Computed values

crystal  space group  case  method  remark  result  measured
PdPtSn$_{4}$  P4/mmm  -  r2SCAN  -  atomic volume 22.8 A^3/atom  -
PtAu$_{2}$Zn  P4mm  substitutional Al impurity at the Zn site ($\mathrm{Al_{Zn}}$), 25% Al  r2SCAN  -  a 2.878 angstrom; c-axis lattice parameter 7.698 angstrom; mean distance between the dopant and its 12 nearest neighbours 2.741 angstrom; volume change per atom 0.220 %  -
Fe$_{4}$Pt$_{2}$Pd$_{2}$Ni  -  (100) thin film, about 11 Å thick (on the ordered crystal's own axes), with Ag for the outermost Pd  PBEsol  -  WF 4.37 eV  -
Fe$_{7}$Pt$_{3}$Ni$_{2}$  P2/m  neutral Fe vacancy ($\mathrm{V_{Fe}}$) (site 2 of 5), 24-atom cell  PBEsol  -  DOS within ~0.4 eV of E$_{F}$ 0.977 states/eV per atom; spin polarisation in the vicinity of the Fermi level -33.76 %; net spin magnetisation per cell 39.93 μ_B; largest on-site spin moment 2.870 μ_B  -
In$_{2}$SbTe  P4/mmm  (110) surface plane, 12.2 Å film  HSE06  doubtful: it includes the strain energy of another functional's geometry  surface energy 0.24 J m-2  -
Ca$_{8}$As$_{5}$S  I$\bar{4}$  substitutional Sb impurity at the As site ($\mathrm{Sb_{As}}$) (site 2 of 2), 1 in 10  r2SCAN  -  a 8.894 angstrom; c-axis lattice parameter 8.990 angstrom; mean distance between the dopant and its 8 nearest neighbours 3.180 angstrom; volume change per atom 1.798 %  -
InAu2Bi  Pmmn  neutral In vacancy, 32-atom cell, from the pure elements  r2SCAN  -  formation enthalpy 1.59 eV  -
YZr$_{2}$Ga  Cmcm  (110) surface plane, 12.5 Å film  HSE06  doubtful: it includes the strain energy of another functional's geometry  surface energy 1.56 J m-2  -
TaSn  P2$_{1}$3  (001) surface plane, 8.1 Å film  SevenNet-0 (machine-learned potential)  -  surface energy 1.00 J m-2  -
Co12NiPd3  P-6m2  -  optPBE-vdW  doubtful: it includes the strain energy of another functional's geometry  alloy formation enthalpy from the P$\bar{6}$m2 parent compounds Co$_{3}$Ni and Co$_{3}$Pd 1.136 meV per atom  -
AgC$_{4}$N$_{3}$  Ima2  substitutional Cu impurity at the Ag site ($\mathrm{Cu_{Ag}}$), 1 in 4  HSE06+D3(BJ)  -  substitution energy -0.52 eV  -
PdNiSn$_{4}$  P2$_{1}$/c  (010) surface plane, 13.9 Å film  r²SCAN+rVV10  doubtful  DOS within ~0.2 eV of E$_{F}$ 0.342 states/eV per atom  -
NaH$_{3}$O$_{2}$  Pbca  -  r²SCAN+D3(BJ)-ATM  -  atomic volume 8.6 A^3/atom  -
Ba$_{3}$HfTi$_{2}$O$_{9}$  Amm2  substitutional N impurity at the O site ($\mathrm{N_{O}}$) (next to 2 Ti), 11.1% N  TPSS  -  net spin magnetisation per cell 1 μ_B; largest on-site spin moment 0.643 μ_B  -
RbAgO$_{2}$  C2/c  (100) surface plane, 9.8 Å film  HSE06  -  theoretical E$_{g}$^dir 2.386 eV  -
Sc5S6  C2/m  Mo substituting for Sc (site 3 of 3), 1 in 15  PBEsol  -  DOS within ~0.4 eV of E$_{F}$ 0.373 states/eV per atom  -
Mg2GeSi2O8  C2/m  neutral O vacancy (site 2 of 4), 26-atom cell  HSE06  doubtful: the result may have an error that comes from the set-up or the analysis  average displacement of first-nearest-neighbor atoms away from the defect site 0.027 angstrom  -
CsI2Br  Pnma  (001) surface, 9.7 Å film  TASK  -  E$_{vac}$ − E$_{CBM}$ 3.72 eV  -
AgCl  R3m  (11$\bar{2}$0) surface plane, 6.3 Å film  HSE12  -  E$_{vac}$ − E$_{CBM}$ 3.97 eV  AgCl (Fm-3m): electron affinity = 3 eV
TaNb$_{5}$V$_{2}$C$_{4}$  Pm  neutral vanadium vacancy ($\mathrm{Vac_{V}}$) (site 1 of 2), 24-atom cell, from the pure elements  r²SCAN+D3(BJ)  -  formation enthalpy 4.74 eV  -
tetragonal CaCl$_{2}$  -  (101) surface plane, 13.9 Å film  r2SCAN  doubtful: the cells may differ in a second way, such as a distortion that only some of them made, so their differences needn't come from the stated change  surface energy 0.35 J m-2  -
CdZnTe$_{2}$  P1  substitutional Mg impurity at the Zn site ($\mathrm{Mg_{Zn}}$) (site 3 of 4), 1 in 8  HSE06  -  theoretical maximum gap around the Fermi energy 1.845 eV; theoretical highest occupied to lowest unoccupied eigenvalue gap 1.845 eV  -
InAl$_{2}$BAs$_{4}$  R3m  -  PET-OMAD-S (machine-learned potential)  -  ΔE$_{f}$ -0.07 eV atom⁻¹  -
Ta$_{4}$PtNi  P4/mcc  -  HSE06  -  theoretical electronic band gap 0.00 eV  -